According to r²SCAN, Cu2NbNi5 [I4/mmm] has a root-mean-square Fermi velocity of 3.30 10⁵ m/s, a plasma frequency along a of 2.75 eV, a plasma frequency along b of 2.75 eV and a plasma frequency along c of 3.60 eV.

At the r²SCAN level, Ga3Sr5 [I4/mcm] shows a root-mean-square Fermi velocity of 2.54 10⁵ m/s, a plasma frequency along a of 1.82 eV, a plasma frequency along b of 1.82 eV and a plasma frequency along c of 1.39 eV.

At the r²SCAN level, AcAu3 [P63/mmc] shows a root-mean-square Fermi velocity of 8.03 10⁵ m/s, a plasma frequency along a of 2.92 eV, a plasma frequency along b of 2.92 eV and a plasma frequency along c of 5.69 eV.

At the r²SCAN level, alpha-titanium [P6_3/mmc] shows a root-mean-square Fermi velocity of 3.62 10⁵ m/s, a plasma frequency along a of 3.86 eV, a plasma frequency along b of 3.86 eV and a plasma frequency along c of 4.17 eV.

According to r²SCAN, Ca2NZn [Cmcm] has a root-mean-square Fermi velocity of 4.88 10⁵ m/s, a plasma frequency along a of 4.26 eV, a plasma frequency along b of 0.58 eV and a plasma frequency along c of 3.51 eV.

According to r²SCAN, GeNiSc2 [P2_1/m] has a root-mean-square Fermi velocity of 3.89 10⁵ m/s, a plasma frequency along a of 1.22 eV, a plasma frequency along b of 1.38 eV and a plasma frequency along c of 2.77 eV.

At the r²SCAN level, In4LiSr [Immm] shows a root-mean-square Fermi velocity of 8.53 10⁵ m/s, a plasma frequency along a of 4.27 eV, a plasma frequency along b of 4.12 eV and a plasma frequency along c of 4.07 eV.

At the r²SCAN level, NiSiZr [Pnma] shows a root-mean-square Fermi velocity of 2.44 10⁵ m/s, a plasma frequency along a of 1.03 eV, a plasma frequency along b of 1.31 eV and a plasma frequency along c of 1.22 eV.

At the r²SCAN level, Ru3Si [P4/mmm] shows a root-mean-square Fermi velocity of 5.28 10⁵ m/s, a plasma frequency along a of 6.28 eV, a plasma frequency along b of 6.28 eV and a plasma frequency along c of 4.93 eV.

At the r²SCAN level, HfNZr2 [Cmc2_1] shows a root-mean-square Fermi velocity of 2.73 10⁵ m/s, a plasma frequency along a of 3.26 eV, a plasma frequency along b of 1.61 eV and a plasma frequency along c of 2.48 eV.

According to r²SCAN, TiWN2 [P4/mmm] has a root-mean-square Fermi velocity of 7.35 10⁵ m/s, a plasma frequency along a of 8.86 eV, a plasma frequency along b of 8.86 eV and a plasma frequency along c of 8.30 eV.

At the r²SCAN level, Pt2Sc [Fd-3m] shows a root-mean-square Fermi velocity of 3.41 10⁵ m/s, a plasma frequency along a of 3.90 eV, a plasma frequency along b of 3.90 eV and a plasma frequency along c of 3.90 eV.

At the r²SCAN level, AgIn3 [R-3m] shows a root-mean-square Fermi velocity of 12.33 10⁵ m/s, a plasma frequency along a of 8.58 eV, a plasma frequency along b of 8.58 eV and a plasma frequency along c of 6.13 eV.

At the r²SCAN level, AlOs5Ti4 [P4/mmm] shows a root-mean-square Fermi velocity of 6.68 10⁵ m/s, a plasma frequency along a of 4.85 eV, a plasma frequency along b of 4.85 eV and a plasma frequency along c of 3.04 eV.

At the r²SCAN level, Bi2Li2Sr [P4/nmm] shows a root-mean-square Fermi velocity of 9.70 10⁵ m/s, a plasma frequency along a of 5.81 eV, a plasma frequency along b of 5.81 eV and a plasma frequency along c of 0.76 eV.

At the r²SCAN level, rock-salt vanadium(III) nitride [Fm-3m] shows a root-mean-square Fermi velocity of 3.40 10⁵ m/s, a plasma frequency along a of 5.29 eV, a plasma frequency along b of 5.29 eV and a plasma frequency along c of 5.29 eV.

At the r²SCAN level, Al3GeW2 [P1] shows a root-mean-square Fermi velocity of 4.04 10⁵ m/s, a plasma frequency along a of 2.31 eV, a plasma frequency along b of 2.33 eV and a plasma frequency along c of 2.69 eV.

At the r²SCAN level, CaCu4Al8 [I4/mmm] shows a root-mean-square Fermi velocity of 7.48 10⁵ m/s, a plasma frequency along a of 4.54 eV, a plasma frequency along b of 4.54 eV and a plasma frequency along c of 4.42 eV.

At the r²SCAN level, Ga4Ni3Rh [P4/mmm] shows a root-mean-square Fermi velocity of 6.23 10⁵ m/s, a plasma frequency along a of 5.91 eV, a plasma frequency along b of 5.91 eV and a plasma frequency along c of 4.43 eV.

According to r²SCAN, AlSi2Zr2 [Immm] has a root-mean-square Fermi velocity of 5.30 10⁵ m/s, a plasma frequency along a of 3.56 eV, a plasma frequency along b of 4.68 eV and a plasma frequency along c of 4.35 eV.

At the r²SCAN level, tetragonal tungsten silicide shows a root-mean-square Fermi velocity of 7.77 10⁵ m/s, a plasma frequency along a of 2.62 eV, a plasma frequency along b of 2.62 eV and a plasma frequency along c of 2.95 eV.

At the r²SCAN level, In4PtSr [Cmcm] shows a root-mean-square Fermi velocity of 8.03 10⁵ m/s, a plasma frequency along a of 5.61 eV, a plasma frequency along b of 3.83 eV and a plasma frequency along c of 4.83 eV.

At the r²SCAN level, Ti3Si [P63/mmc] shows a root-mean-square Fermi velocity of 2.37 10⁵ m/s, a plasma frequency along a of 2.51 eV, a plasma frequency along b of 2.51 eV and a plasma frequency along c of 3.38 eV.

According to r²SCAN, Y4CN [C2/m] has a root-mean-square Fermi velocity of 3.51 10⁵ m/s, a plasma frequency along a of 1.60 eV, a plasma frequency along b of 3.22 eV and a plasma frequency along c of 3.22 eV.